Calculated properties

| Formula | Space group | System | Functional | Remark | Result |
|---|---|---|---|---|---|
| low-density non-crystalline InGaZnO<sub>4</sub> (mass density 5.53 g/cm³) | - | O atom (of a hydroxyl; neighbours Zn at 1.93 Å (which has 4 O), Zn at 1.98 Å (5 O); H at 0.973 Å; 0.97 Å from the defect) at interstitial H (charge -1; as a hydroxyl; nearest metals Zn at 2.4 Å, Zn at 2.6 Å, In at 2.8 Å, Zn at 3.2 Å and In at 3.3 Å) | r²SCAN | such values missed their lab check; a learned potential made the glass; metals trap two of the electrons, and in HSE06 such forms are almost never as stable as charge +1 | quadrupole coupling C_Q of ¹⁷O -6.17 MHz; field-gradient asymmetry η 0.68 |
| rutile SnO<sub>2</sub> | - | complex formed by F incorporated on the O sublattice and a missing Sn atom (F<sub>O</sub>–V<sub>Sn</sub>), charge -2, spin 1/2, about C1 symmetry, nucleus: Sn with 6 O at 2.02 to 2.08 Å, 2.07 Å from the atom with the most spin | PBEsol on HSE06 geometries | the isotropic part lacks core polarization | isotropic ¹¹⁹Sn hyperfine coupling a 246 MHz; axial ¹¹⁹Sn hyperfine coupling b (A∥ = a + 2b) 4.10 MHz |
| Si(001)-(2×1):Cl with a single P atom directly beneath the reaction site | - | reaction H(g) + Cl* → HCl(g) (abstraction by a radical) at a surface Si atom, 2.36 nm² simulation cell | HSE06-D3(BJ)//r2SCAN+rVV10 | r2SCAN+rVV10 missed its lab check on barriers; its electronic state is in doubt | activation barrier (from the adsorbed state) 0.36 eV; transition-state energy (relative to the separated reactants) 0.35 eV; reverse barrier (from the adsorbed products) 1.76 eV; overall barrier (largest rise from any state to a later one, desorption included) 0.36 eV |
| the gas-phase reaction SnMe3(NHiPr) → SnMe3(NH2) + propene | - | - | ωB97M-V//PBE0-D3(BJ) | not checked against measurements | activation enthalpy at 298 K (one step) 264.7 kJ/mol; Gibbs energy of activation at 298 K and 1 bar (one step) 266 kJ/mol; Gibbs energy of activation at 500 K and 1 bar (one step) 266 kJ/mol; Gibbs energy of activation at 700 K and 1 bar (one step) 267 kJ/mol |
| an isolated pair of neutral K and Bi atoms | - | lowest electronic state found, head-on collision, by centre-of-mass energy | scalar-relativistic ωB97M-V | not checked against measurements | distance of closest approach (at 300 eV) 0.901 Å; distance of closest approach (at 1000 eV) 0.645 Å; distance of closest approach (at 3000 eV) 0.4507 Å |
| gaseous Ni(OH)(acac) | - | name: (acetylacetonato)(hydroxo)nickel | ωB97M-V//ωB97X-D3(BJ) | not checked against measurements | adiabatic electron affinity 1.14 eV; anion vertical detachment energy 1.49 eV |
| alpha-Al2O3 | R-3c | interstitial H next to interstitial O, charge -1, atom: O with 4 Al at 1.82 to 1.99 Å and 3 O at 2.08 to 2.23 Å, part of the defect | r2SCAN ΔSCF | such values missed their lab check | core-level O 1s binding-energy shift (relative to the perfect crystal) -1.91 eV; initial-state part of the O 1s shift (relative to the perfect crystal) -1.98 eV; final-state (screening) part of the O 1s shift (relative to the perfect crystal) 0.07 eV |
| layered hexagonal GaN, held flat, with Hf substituted on 6.25% of cation sites and 2.08% of cation sites left vacant for charge compensation | - | relaxed lattice parameters and positions (zero stress), one Ga<sub>44</sub>Hf<sub>3</sub>N<sub>48</sub> SQS, no configurational averaging | r2SCAN+rVV10 | - | mean Bader charge of Ga 1.70 e; mean Bader charge of Hf 2.38 e; mean Bader charge of N -1.71 e |
| HMe-amd adsorbed on Si-terminated MnP-type RhSi(011) (axes b < a < c) | - | HMe-amd: N,N'-dimethylacetamidine | RPBE//rev-vdW-DF2 | the same calculation in rev-vdW-DF2 missed its lab check on binding energies | harmonic free energy of adsorption at 10 Pa (200 °C) 0.33 eV; harmonic free energy of adsorption at 10 Pa (300 °C) 0.61 eV; harmonic free energy of adsorption at 10 Pa (400 °C) 0.88 eV |
| HfO<sub>2</sub> | P2<sub>1</sub>/c, monoclinic | baddeleyite, a < b < c, β = 100°, uniaxial strain perpendicular to (100), transverse lattice vectors fixed | GGA-PBEsol | past the first instability in r2SCAN | true tensile stress (at 15% tensile strain) 23.7 GPa |
| gaseous V(OiPr)3⁺ | - | doublet, cation of: triisopropoxovanadium | ωB97X-D3(BJ) | - | Hirshfeld charge on the V atom 0.73 e; Hirshfeld charge on each isopropoxo ligand 0.09 e; Hirshfeld spin population on the V atom 1.04; Hirshfeld spin population on each isopropoxo ligand -0.01 |
| polar orthorhombic (Pca21) ZrO2 with Sc on 6.25% of the cation sites and compensating vacancies on 1.56% of the O sites | - | (001) film at -3% biaxial strain, one quasi-random Zr30Sc2O63 cell, single domain, axis 1 the long one and 3 along the polarization as counted from fluorite | r²SCAN | not checked against measurements | piezoelectric constant e31 -0.34 C/m²; piezoelectric constant e32 -1.98 C/m²; piezoelectric constant e15 0.04 C/m²; piezoelectric constant e24 0.92 C/m² |
| zinc-blende AlP | - | Ta interstitial (Ta<sub>i</sub>) | r²SCAN | the spin is unsure; a lower state may be missing | unpaired electrons (charge +3) 2; unpaired electrons (charge +2) 3; unpaired electrons (charge +1) 2; unpaired electrons (charge 0) 1; local moment on the Ta atom (charge +3, in its PAW sphere) 1.04 μB; local moment on the Ta atom (charge +2, in its PAW sphere) 1.46 μB |
| amorphous SiO<sub>2</sub> surface bearing 4.1 OH groups per nm² | - | reaction Mo(CO)6 → Mo(CO)5* + CO at a full inhibitor layer of acetic acid (bound by AcOH + OH* → C2H3O2* + H2O; 3.4 per nm²), less one molecule per cell,, surface cell area 1.45 nm², p = 10 Pa | transition-state theory on r2SCAN+rVV10 | not checked against measurements; one patch of a glass that a learned potential made; the slab has a lower form; with estimated vibrations | log10 of the net rate per site in s⁻¹, ignoring competing reactions (150 °C) -9.2; log10 of the net rate per site in s⁻¹, ignoring competing reactions (250 °C) -7.3; log10 of the net rate per site in s⁻¹, ignoring competing reactions (350 °C) -6.1 |
| H-saturated Ge(100)-2×1 (two H per dimer, one on each Ge) | - | band of the scissor of CH2 bonded to C and N (mixed with the antisymmetric deformation of CH3 bonded to C; 3 modes per cell) at the reacting site after the step Ge-H* + Hf(NEtMe)4 → Ge-Hf(NEtMe)3* + HNEtMe, slab model with a cell area of 1.3 nm² | r2SCAN+rVV10 | the product may have lower forms | harmonic wavenumber of the band's lowest mode 1468 cm-1; harmonic wavenumber of the band's highest mode 1491 cm-1 |
| bare Cu(111) surface | - | bis(cyclopentadienyl)cobalt adsorbed on a full inhibitor layer of acetylacetone (enol) (bound by Hacac → C5H7O2* + ½ H2; 2.7 per nm²), surface cell area 1.48 nm², p = 10 Pa | transition-state theory on r2SCAN+rVV10 | not checked against measurements; the inhibitors move aside, over an unknown barrier; with estimated vibrations | log10 of the equilibrium fractional coverage by the intact molecule, ignoring reactions (250 °C) -6.4 |
| isolated neutral Ca–Nb atom pair | - | lowest electronic state found, head-on collision, vs. center-of-mass energy | scalar-relativistic PBE0 | not checked against measurements | distance of closest approach (at 1 eV) 2.047 Å; distance of closest approach (at 3 eV) 1.847 Å; distance of closest approach (at 10 eV) 1.586 Å; distance of closest approach (at 30 eV) 1.337 Å; distance of closest approach (at 100 eV) 1.051 Å; distance of closest approach (at 300 eV) 0.811 Å |
| CoSi | P2<sub>1</sub>3, cubic | - | RPBE | not checked against measurements | Schottky defect formation energy per formula unit (defects far apart) 2.68 eV; antisite pair formation energy (defects far apart) 4.82 eV; Co Frenkel pair formation energy (defects far apart) 5.20 eV; Si Frenkel pair formation energy (defects far apart) 7.88 eV |
| reactant complex of the gas-phase abstraction Ir(MeCp)(chd) + O → Ir(cyclo[C(CH2)CHCHCHCH])(chd) + OH | - | triplet; chd: 1,3-cyclohexadiene | ωB97X-D3(BJ) | - | entropy at 298 K and 1 bar relative to the separated reactants -113.2 J/(mol K); Ir-O distance (additional bond between the two reactants) 1.79 Å; Ir-O Mayer bond order (additional bond between the two reactants) 1.47; total Hirshfeld charge on the first reactant's atoms 0.29 e; net spin population on the first reactant's atoms 1.24 |
| aqueous-phase deprotonation [Mo(NH<sub>3</sub>)(H<sub>2</sub>O)<sub>5</sub>]³⁺ → [Mo(NH<sub>3</sub>)(OH)(H<sub>2</sub>O)<sub>4</sub>]²⁺ + H⁺ | - | - | LC-ωPBE-D3(BJ)/SMD//B3LYP-D4 with no outer waters and a literature proton hydration energy | the same calculation in ωB97M-V/SMD missed its lab check; the method's mean absolute error on like measurements is 4.1 log units | pKa at 25 °C 1.3 |
| hydrogenated amorphous silicon carbonitride (SiCN:H) with 39% H (modelled as Si36N22C28H54) | - | reaction Si-H + CH3OH → Si-OCH3 + H2 of one molecule with one Si-H bond, at one 1.49 Å bond picked as typical, with the attacked Si bonded to 1 H, 2 N and 1 C, and the leaving H to 1 Si | PBE0-D3(BJ) on r2SCAN+rVV10 geometries | the glass is a bond-switching model | calculated gap of the cell at Γ (before the molecule comes) 5.67 eV; calculated gap of the cell at Γ (with the molecule beside it, before it reacts) 5.70 eV; calculated gap of the cell at Γ (at the transition state) 5.57 eV; calculated gap of the cell at Γ (in the product) 5.67 eV |
| MoBr adspecies on the Si termination of Mo<sub>3</sub>Si(110) | - | - | rev-vdW-DF2 | this method missed its lab check | formation energy (against Mo(s), HBr(g) and H2(g)) -0.91 eV |
| wurtzite Al<sub>0.75</sub>Sc<sub>0.25</sub>N with Zn on 8.33% of the cation sites and O on 8.33% of the anion sites | - | zero stress, single Al<sub>32</sub>Sc<sub>12</sub>Zn<sub>4</sub>N<sub>44</sub>O<sub>4</sub> SQS, homogeneous polarization switching via the nonpolar h-BN-like phase | r²SCAN | - | spontaneous polarization (half the charge switched along c) 113.6 μC/cm² |
| Cl in place of one Si atom 2.8 Å below the Si/Ti-terminated C54-TiSi2(131) surface | - | axes a < b < c | RPBE on rescaled rev-vdW-DF2 geometries | the same calculation in rev-vdW-DF2 missed its lab check on pure metals | substitution energy (Cl taken from gaseous HCl minus ½ H2, Si returned to solid Si) 2.35 eV; segregation energy (from the like site 4.6 Å deep, negative if this site is favored) 0.06 eV |